Simulation summary

* niobium nickel silicide (NbNiSi) (space group P4₂/mmc), (101) facet, 6.6 Å film: PBE electron work function 3.49 eV